At the r2SCAN on HSE06 geometries level, F on O's site next to a vacancy of Si in α-quartz SiO2 [P3221] (charge 0, spin 1/2, about C1 symmetry, nucleus: O with 2 Si at 1.61 to 1.62 Å, 2.52 Å from the atom with the most spin) (remark: in a test radical the isotropic part was over 25% off the all-electron value) shows an isotropic part of the ¹⁷O hyperfine tensor of -5.48 MHz and an axial component of the ¹⁷O hyperfine tensor, (A∥ − A_iso)/2 of -12.4 MHz.